Task: estimate the rev-vdW-DF2 result for CH2N_ads on rhodium (111).
Answer: shortest interfacial C–Rh bond, adsorbate C to surface Rh 2.19 Å, shortest interfacial N–Rh bond, adsorbate N to surface Rh 1.99 Å, r(C–H) within the adsorbate 1.09 Å and r(C–N) within the adsorbate 1.36 Å